Computed values

As1 Ca1 Pt1 (space group I4_1md), crystal structure from r2SCAN; HSE06 + Boltzmann transport with a constant mean free path (remark: not checked against measurements); [ρ(B) − ρ(0)]/ρ(0) (orbital, B ⊥ J, mean of three axes, Bλ = 100 T nm): 4.1 %; [ρ(B) − ρ(0)]/ρ(0) (orbital, B ⊥ J, mean of three axes, Bλ = 1000 T nm): 79 %; relative resistivity change from orbital motion in a longitudinal magnetic field, averaged over three axes at Bℓ = 100 T nm: 1.3 %; relative resistivity change from orbital motion in a longitudinal magnetic field, averaged over three axes at Bℓ = 1000 T nm: 14 %
Pd4 Zr3 (space group R-3), crystal structure from r2SCAN; PBEsol + Boltzmann transport with a constant mean free path (remark: not checked against measurements); [ρ(B) − ρ(0)]/ρ(0) (orbital, B ⊥ J, mean of three axes, Bλ = 100 T nm): 3.1 %; [ρ(B) − ρ(0)]/ρ(0) (orbital, B ⊥ J, mean of three axes, Bλ = 1000 T nm): 67 %; relative resistivity change from orbital motion in a longitudinal magnetic field, averaged over three axes at Bℓ = 100 T nm: 1.7 %; relative resistivity change from orbital motion in a longitudinal magnetic field, averaged over three axes at Bℓ = 1000 T nm: 31 %
Nb1 Pt1 Si1 (space group Pnma), structure optimized with r2SCAN, axes chosen so that c > a > b; LAK + Boltzmann transport with a constant mean free path (remark: not checked against measurements); [ρ(B) − ρ(0)]/ρ(0) (orbital, B ⊥ J, mean of three axes, Bλ = 100 T nm): 2.7 %; [ρ(B) − ρ(0)]/ρ(0) (orbital, B ⊥ J, mean of three axes, Bλ = 1000 T nm): 75 %; relative resistivity change from orbital motion in a longitudinal magnetic field, averaged over three axes at Bℓ = 100 T nm: 1.8 %; relative resistivity change from orbital motion in a longitudinal magnetic field, averaged over three axes at Bℓ = 1000 T nm: 34 %
ThCr2Si2-type BaRh2As2 (space group I4/mmm), crystal structure from r2SCAN; r2SCAN + SOC + Boltzmann transport with a constant mean free path (remark: not checked against measurements); [ρ(B) − ρ(0)]/ρ(0) (orbital, B ⊥ J, mean of three axes, Bλ = 100 T nm): 0.74 %; [ρ(B) − ρ(0)]/ρ(0) (orbital, B ⊥ J, mean of three axes, Bλ = 1000 T nm): 30 %; relative resistivity change from orbital motion in a longitudinal magnetic field, averaged over three axes at Bℓ = 100 T nm: 0.31 %; relative resistivity change from orbital motion in a longitudinal magnetic field, averaged over three axes at Bℓ = 1000 T nm: 12 %
La2 Mg1 Ni2 (space group P4/mbm), crystal structure from r2SCAN; r2SCAN + Boltzmann transport with a constant mean free path (remark: not checked against measurements); [ρ(B) − ρ(0)]/ρ(0) (orbital, B ⊥ J, mean of three axes, Bλ = 100 T nm): 2.2 %; [ρ(B) − ρ(0)]/ρ(0) (orbital, B ⊥ J, mean of three axes, Bλ = 1000 T nm): 46 %; relative resistivity change from orbital motion in a longitudinal magnetic field, averaged over three axes at Bℓ = 100 T nm: 1.3 %; relative resistivity change from orbital motion in a longitudinal magnetic field, averaged over three axes at Bℓ = 1000 T nm: 25 %
LuPtIn (space group P-62m), r2SCAN structure; r2SCAN + SOC + Boltzmann transport with a constant mean free path (remark: not checked against measurements); [ρ(B) − ρ(0)]/ρ(0) (orbital, B ⊥ J, mean of three axes, Bλ = 100 T nm): 2.6 %; [ρ(B) − ρ(0)]/ρ(0) (orbital, B ⊥ J, mean of three axes, Bλ = 1000 T nm): 50 %; relative resistivity change from orbital motion in a longitudinal magnetic field, averaged over three axes at Bℓ = 100 T nm: 0.85 %; relative resistivity change from orbital motion in a longitudinal magnetic field, averaged over three axes at Bℓ = 1000 T nm: 16 %
Co1 Ga3 (space group P4_2/mnm), crystal structure from r2SCAN; r2SCAN + SOC + Boltzmann transport with a constant mean free path (remark: not checked against measurements); [ρ(B) − ρ(0)]/ρ(0) (orbital, B ⊥ J, mean of three axes, Bλ = 100 T nm): 2.5 %; [ρ(B) − ρ(0)]/ρ(0) (orbital, B ⊥ J, mean of three axes, Bλ = 1000 T nm): 76 %; relative resistivity change from orbital motion in a longitudinal magnetic field, averaged over three axes at Bℓ = 100 T nm: 1.7 %; relative resistivity change from orbital motion in a longitudinal magnetic field, averaged over three axes at Bℓ = 1000 T nm: 36 %
Mg5Hg3 (space group P63/mcm), r2SCAN structure; HSE06 + Boltzmann transport with a constant mean free path (remark: not checked against measurements); [ρ(B) − ρ(0)]/ρ(0) (orbital, B ⊥ J, mean of three axes, Bλ = 100 T nm): 6.5 %; [ρ(B) − ρ(0)]/ρ(0) (orbital, B ⊥ J, mean of three axes, Bλ = 1000 T nm): 100 %; relative resistivity change from orbital motion in a longitudinal magnetic field, averaged over three axes at Bℓ = 100 T nm: 3.3 %; relative resistivity change from orbital motion in a longitudinal magnetic field, averaged over three axes at Bℓ = 1000 T nm: 34 %
Os (space group P63/mmc), r2SCAN structure; PBEsol + Boltzmann transport with a constant mean free path (remark: not checked against measurements); [ρ(B) − ρ(0)]/ρ(0) (orbital, B ⊥ J, mean of three axes, Bλ = 100 T nm): 0.30 %; [ρ(B) − ρ(0)]/ρ(0) (orbital, B ⊥ J, mean of three axes, Bλ = 1000 T nm): 12 %; relative resistivity change from orbital motion in a longitudinal magnetic field, averaged over three axes at Bℓ = 100 T nm: 0.073 %; relative resistivity change from orbital motion in a longitudinal magnetic field, averaged over three axes at Bℓ = 1000 T nm: 2.5 %
LuAuAl (space group P-62m), r2SCAN structure; LAK + Boltzmann transport with a constant mean free path (remark: not checked against measurements); [ρ(B) − ρ(0)]/ρ(0) (orbital, B ⊥ J, mean of three axes, Bλ = 100 T nm): 2.1 %; [ρ(B) − ρ(0)]/ρ(0) (orbital, B ⊥ J, mean of three axes, Bλ = 1000 T nm): 41 %; relative resistivity change from orbital motion in a longitudinal magnetic field, averaged over three axes at Bℓ = 100 T nm: 0.86 %; relative resistivity change from orbital motion in a longitudinal magnetic field, averaged over three axes at Bℓ = 1000 T nm: 14 %
CsCl-type MgRh (space group Pm-3m), r2SCAN structure; r2SCAN + Boltzmann transport with a constant mean free path (remark: not checked against measurements); [ρ(B) − ρ(0)]/ρ(0) (orbital, B ⊥ J, mean of three axes, Bλ = 100 T nm): 0.35 %; [ρ(B) − ρ(0)]/ρ(0) (orbital, B ⊥ J, mean of three axes, Bλ = 1000 T nm): 17 %; relative resistivity change from orbital motion in a longitudinal magnetic field, averaged over three axes at Bℓ = 100 T nm: 0.060 %; relative resistivity change from orbital motion in a longitudinal magnetic field, averaged over three axes at Bℓ = 1000 T nm: 2.0 %
α-ThSi2-type LaGe2 (space group I4_1/amd), crystal structure from r2SCAN; r2SCAN + SOC + Boltzmann transport with a constant mean free path (remark: not checked against measurements); [ρ(B) − ρ(0)]/ρ(0) (orbital, B ⊥ J, mean of three axes, Bλ = 100 T nm): 3.1 %; [ρ(B) − ρ(0)]/ρ(0) (orbital, B ⊥ J, mean of three axes, Bλ = 1000 T nm): 83 %; relative resistivity change from orbital motion in a longitudinal magnetic field, averaged over three axes at Bℓ = 100 T nm: 1.7 %; relative resistivity change from orbital motion in a longitudinal magnetic field, averaged over three axes at Bℓ = 1000 T nm: 28 %
In1 Se2 Ta1 (space group P-6m2), crystal structure from r2SCAN; HSE06 + Boltzmann transport with a constant mean free path (remark: not checked against measurements; the lattice has imaginary phonons at 295 K in one or more functionals); [ρ(B) − ρ(0)]/ρ(0) (orbital, B ⊥ J, mean of three axes, Bλ = 100 T nm): 1.1 %; [ρ(B) − ρ(0)]/ρ(0) (orbital, B ⊥ J, mean of three axes, Bλ = 1000 T nm): 34 %; relative resistivity change from orbital motion in a longitudinal magnetic field, averaged over three axes at Bℓ = 100 T nm: 0.36 %; relative resistivity change from orbital motion in a longitudinal magnetic field, averaged over three axes at Bℓ = 1000 T nm: 6.8 %
D022-TiGa3, crystal structure from r2SCAN; PBEsol + Boltzmann transport with a constant mean free path (remark: not checked against measurements); [ρ(B) − ρ(0)]/ρ(0) (orbital, B ⊥ J, mean of three axes, Bλ = 100 T nm): 0.54 %; [ρ(B) − ρ(0)]/ρ(0) (orbital, B ⊥ J, mean of three axes, Bλ = 1000 T nm): 23 %; relative resistivity change from orbital motion in a longitudinal magnetic field, averaged over three axes at Bℓ = 100 T nm: 0.25 %; relative resistivity change from orbital motion in a longitudinal magnetic field, averaged over three axes at Bℓ = 1000 T nm: 9.3 %
Pd5CdP (space group P4/mmm), r2SCAN structure; r2SCAN + SOC + Boltzmann transport with a constant mean free path (remark: not checked against measurements); [ρ(B) − ρ(0)]/ρ(0) (orbital, B ⊥ J, mean of three axes, Bλ = 100 T nm): 1.3 %; [ρ(B) − ρ(0)]/ρ(0) (orbital, B ⊥ J, mean of three axes, Bλ = 1000 T nm): 39 %; relative resistivity change from orbital motion in a longitudinal magnetic field, averaged over three axes at Bℓ = 100 T nm: 0.52 %; relative resistivity change from orbital motion in a longitudinal magnetic field, averaged over three axes at Bℓ = 1000 T nm: 12 %
Na1 S2 Sn1 (space group R-3m), crystal structure from r2SCAN; PBEsol + Boltzmann transport with a constant mean free path (remark: not checked against measurements; the lattice has imaginary phonons at 295 K in one or more functionals); [ρ(B) − ρ(0)]/ρ(0) (orbital, B ⊥ J, mean of three axes, Bλ = 100 T nm): 0.29 %; [ρ(B) − ρ(0)]/ρ(0) (orbital, B ⊥ J, mean of three axes, Bλ = 1000 T nm): 18 %; relative resistivity change from orbital motion in a longitudinal magnetic field, averaged over three axes at Bℓ = 100 T nm: 0.22 %; relative resistivity change from orbital motion in a longitudinal magnetic field, averaged over three axes at Bℓ = 1000 T nm: 11 %
As1 Rh1 (space group Pnma), structure optimized with r2SCAN, axes chosen so that c > a > b; r2SCAN + SOC + Boltzmann transport with a constant mean free path (remark: not checked against measurements); [ρ(B) − ρ(0)]/ρ(0) (orbital, B ⊥ J, mean of three axes, Bλ = 100 T nm): 2.1 %; [ρ(B) − ρ(0)]/ρ(0) (orbital, B ⊥ J, mean of three axes, Bλ = 1000 T nm): 53 %; relative resistivity change from orbital motion in a longitudinal magnetic field, averaged over three axes at Bℓ = 100 T nm: 0.69 %; relative resistivity change from orbital motion in a longitudinal magnetic field, averaged over three axes at Bℓ = 1000 T nm: 16 %
Ge1 Rh1 Ta1 (space group Pnma), structure optimized with r2SCAN, axes chosen so that c > a > b; r2SCAN + SOC + Boltzmann transport with a constant mean free path (remark: not checked against measurements); [ρ(B) − ρ(0)]/ρ(0) (orbital, B ⊥ J, mean of three axes, Bλ = 100 T nm): 3.5 %; [ρ(B) − ρ(0)]/ρ(0) (orbital, B ⊥ J, mean of three axes, Bλ = 1000 T nm): 140 %; relative resistivity change from orbital motion in a longitudinal magnetic field, averaged over three axes at Bℓ = 100 T nm: 0.99 %; relative resistivity change from orbital motion in a longitudinal magnetic field, averaged over three axes at Bℓ = 1000 T nm: 19 %
Ir2P (space group Fm-3m), r2SCAN structure; r2SCAN + Boltzmann transport with a constant mean free path (remark: not checked against measurements; the lattice has imaginary phonons at 295 K in one or more functionals); [ρ(B) − ρ(0)]/ρ(0) (orbital, B ⊥ J, mean of three axes, Bλ = 100 T nm): 0.44 %; [ρ(B) − ρ(0)]/ρ(0) (orbital, B ⊥ J, mean of three axes, Bλ = 1000 T nm): 16 %; relative resistivity change from orbital motion in a longitudinal magnetic field, averaged over three axes at Bℓ = 100 T nm: 0.12 %; relative resistivity change from orbital motion in a longitudinal magnetic field, averaged over three axes at Bℓ = 1000 T nm: 2.9 %
La2Pd2Pb (space group P4/mbm), r2SCAN structure; LAK + Boltzmann transport with a constant mean free path (remark: not checked against measurements); [ρ(B) − ρ(0)]/ρ(0) (orbital, B ⊥ J, mean of three axes, Bλ = 100 T nm): 2.0 %; [ρ(B) − ρ(0)]/ρ(0) (orbital, B ⊥ J, mean of three axes, Bλ = 1000 T nm): 48 %; relative resistivity change from orbital motion in a longitudinal magnetic field, averaged over three axes at Bℓ = 100 T nm: 0.76 %; relative resistivity change from orbital motion in a longitudinal magnetic field, averaged over three axes at Bℓ = 1000 T nm: 8.5 %
Ge3 Nb5 (space group I4/mcm), crystal structure from r2SCAN; HSE06 + Boltzmann transport with a constant mean free path (remark: not checked against measurements); [ρ(B) − ρ(0)]/ρ(0) (orbital, B ⊥ J, mean of three axes, Bλ = 100 T nm): 4.5 %; [ρ(B) − ρ(0)]/ρ(0) (orbital, B ⊥ J, mean of three axes, Bλ = 1000 T nm): 70 %; relative resistivity change from orbital motion in a longitudinal magnetic field, averaged over three axes at Bℓ = 100 T nm: 1.9 %; relative resistivity change from orbital motion in a longitudinal magnetic field, averaged over three axes at Bℓ = 1000 T nm: 24 %
hexagonal close-packed Sr, crystal structure from r2SCAN; LAK + Boltzmann transport with a constant mean free path (remark: not checked against measurements); [ρ(B) − ρ(0)]/ρ(0) (orbital, B ⊥ J, mean of three axes, Bλ = 100 T nm): 3.5 %; [ρ(B) − ρ(0)]/ρ(0) (orbital, B ⊥ J, mean of three axes, Bλ = 1000 T nm): 87 %; relative resistivity change from orbital motion in a longitudinal magnetic field, averaged over three axes at Bℓ = 100 T nm: 1.5 %; relative resistivity change from orbital motion in a longitudinal magnetic field, averaged over three axes at Bℓ = 1000 T nm: 31 %
Al6Re (space group Cmcm), r2SCAN structure, axes b < a < c; r2SCAN + Boltzmann transport with a constant mean free path (remark: not checked against measurements); [ρ(B) − ρ(0)]/ρ(0) (orbital, B ⊥ J, mean of three axes, Bλ = 100 T nm): 1.2 %; [ρ(B) − ρ(0)]/ρ(0) (orbital, B ⊥ J, mean of three axes, Bλ = 1000 T nm): 28 %; relative resistivity change from orbital motion in a longitudinal magnetic field, averaged over three axes at Bℓ = 100 T nm: 0.53 %; relative resistivity change from orbital motion in a longitudinal magnetic field, averaged over three axes at Bℓ = 1000 T nm: 14 %
Lu4Ru7Ge6 (space group Im-3m), r2SCAN structure; HSE06 + Boltzmann transport with a constant mean free path (remark: not checked against measurements); [ρ(B) − ρ(0)]/ρ(0) (orbital, B ⊥ J, mean of three axes, Bλ = 100 T nm): 3.6 %; [ρ(B) − ρ(0)]/ρ(0) (orbital, B ⊥ J, mean of three axes, Bλ = 1000 T nm): 78 %; relative resistivity change from orbital motion in a longitudinal magnetic field, averaged over three axes at Bℓ = 100 T nm: 1.6 %; relative resistivity change from orbital motion in a longitudinal magnetic field, averaged over three axes at Bℓ = 1000 T nm: 16 %
NbNiP2 (space group Pnma), r2SCAN structure, axes b < a < c; PBEsol + Boltzmann transport with a constant mean free path (remark: not checked against measurements); [ρ(B) − ρ(0)]/ρ(0) (orbital, B ⊥ J, mean of three axes, Bλ = 100 T nm): 2.0 %; [ρ(B) − ρ(0)]/ρ(0) (orbital, B ⊥ J, mean of three axes, Bλ = 1000 T nm): 53 %; relative resistivity change from orbital motion in a longitudinal magnetic field, averaged over three axes at Bℓ = 100 T nm: 0.86 %; relative resistivity change from orbital motion in a longitudinal magnetic field, averaged over three axes at Bℓ = 1000 T nm: 22 %
Ir3 Lu2 Si5 (space group Ibam), after r2SCAN structural relaxation, unit cell with c < a < b; PBEsol + Boltzmann transport with a constant mean free path (remark: not checked against measurements); [ρ(B) − ρ(0)]/ρ(0) (orbital, B ⊥ J, mean of three axes, Bλ = 100 T nm): 4.1 %; [ρ(B) − ρ(0)]/ρ(0) (orbital, B ⊥ J, mean of three axes, Bλ = 1000 T nm): 81 %; relative resistivity change from orbital motion in a longitudinal magnetic field, averaged over three axes at Bℓ = 100 T nm: 2.1 %; relative resistivity change from orbital motion in a longitudinal magnetic field, averaged over three axes at Bℓ = 1000 T nm: 28 %
Ni5 Sb2 (space group C2/m), structure optimized with r2SCAN, axes chosen so that a > c > b; HSE06 + Boltzmann transport with a constant mean free path (remark: not checked against measurements); [ρ(B) − ρ(0)]/ρ(0) (orbital, B ⊥ J, mean of three axes, Bλ = 100 T nm): 3.9 %; [ρ(B) − ρ(0)]/ρ(0) (orbital, B ⊥ J, mean of three axes, Bλ = 1000 T nm): 75 %; relative resistivity change from orbital motion in a longitudinal magnetic field, averaged over three axes at Bℓ = 100 T nm: 2.2 %; relative resistivity change from orbital motion in a longitudinal magnetic field, averaged over three axes at Bℓ = 1000 T nm: 33 %
ScCo2Si2 (space group I4/mmm), r2SCAN structure; r2SCAN + Boltzmann transport with a constant mean free path (remark: not checked against measurements); [ρ(B) − ρ(0)]/ρ(0) (orbital, B ⊥ J, mean of three axes, Bλ = 100 T nm): 0.36 %; [ρ(B) − ρ(0)]/ρ(0) (orbital, B ⊥ J, mean of three axes, Bλ = 1000 T nm): 14 %; relative resistivity change from orbital motion in a longitudinal magnetic field, averaged over three axes at Bℓ = 100 T nm: 0.16 %; relative resistivity change from orbital motion in a longitudinal magnetic field, averaged over three axes at Bℓ = 1000 T nm: 9.0 %
Pd2 Tl1 (space group Pnma), structure optimized with r2SCAN, axes chosen so that c > a > b; r2SCAN + SOC + Boltzmann transport with a constant mean free path (remark: not checked against measurements); [ρ(B) − ρ(0)]/ρ(0) (orbital, B ⊥ J, mean of three axes, Bλ = 100 T nm): 2.4 %; [ρ(B) − ρ(0)]/ρ(0) (orbital, B ⊥ J, mean of three axes, Bλ = 1000 T nm): 55 %; relative resistivity change from orbital motion in a longitudinal magnetic field, averaged over three axes at Bℓ = 100 T nm: 1.2 %; relative resistivity change from orbital motion in a longitudinal magnetic field, averaged over three axes at Bℓ = 1000 T nm: 24 %
L12 MgAg3 (space group Pm-3m), r2SCAN structure; LAK + Boltzmann transport with a constant mean free path (remark: not checked against measurements); [ρ(B) − ρ(0)]/ρ(0) (orbital, B ⊥ J, mean of three axes, Bλ = 100 T nm): 2.5 %; [ρ(B) − ρ(0)]/ρ(0) (orbital, B ⊥ J, mean of three axes, Bλ = 1000 T nm): 40 %; relative resistivity change from orbital motion in a longitudinal magnetic field, averaged over three axes at Bℓ = 100 T nm: 1.1 %; relative resistivity change from orbital motion in a longitudinal magnetic field, averaged over three axes at Bℓ = 1000 T nm: 14 %
Hf1 Si1 Te1 (space group P4/nmm), crystal structure from r2SCAN; r2SCAN + SOC + Boltzmann transport with a constant mean free path (remark: not checked against measurements; without dispersion, so weakly bound layers or chains may lie too far apart); [ρ(B) − ρ(0)]/ρ(0) (orbital, B ⊥ J, mean of three axes, Bλ = 100 T nm): 3.1 %; [ρ(B) − ρ(0)]/ρ(0) (orbital, B ⊥ J, mean of three axes, Bλ = 1000 T nm): 89 %; relative resistivity change from orbital motion in a longitudinal magnetic field, averaged over three axes at Bℓ = 100 T nm: 2.6 %; relative resistivity change from orbital motion in a longitudinal magnetic field, averaged over three axes at Bℓ = 1000 T nm: 58 %
Hg1 Pb1 Sr1 (space group P6_3mc), crystal structure from r2SCAN; r2SCAN + SOC + Boltzmann transport with a constant mean free path (remark: not checked against measurements); [ρ(B) − ρ(0)]/ρ(0) (orbital, B ⊥ J, mean of three axes, Bλ = 100 T nm): 4.5 %; [ρ(B) − ρ(0)]/ρ(0) (orbital, B ⊥ J, mean of three axes, Bλ = 1000 T nm): 150 %; relative resistivity change from orbital motion in a longitudinal magnetic field, averaged over three axes at Bℓ = 100 T nm: 1.3 %; relative resistivity change from orbital motion in a longitudinal magnetic field, averaged over three axes at Bℓ = 1000 T nm: 18 %